{"formula": "In3Al3As2N3Sb", "sg": "Cm", "xc": "PET-OMAD-S (machine-learned potential)", "remark": "doubtful: the cell and its end members may not have kept one structure", "energy of mixing ΔE_mix (reference states: In3Al3As5Sb and In3Al3N5Sb, both in space group Cm) [meV/atom]": 155.5}